First-principles data

Crystal & Symmetry & Case & Theory & WF [eV] \\
\hline
TiBi$_2$ (010) & No. 70 & 5.1 Å thick & DFT (LDA) & 4.37 \\
HfNb$_2$Ge & - & thin film exposing the (001) face, roughly 8 angstroms thick, using the ordered phase's crystallographic axes, outermost niobium atoms replaced by tantalum & vdW-DF-C09 & 4.02 \\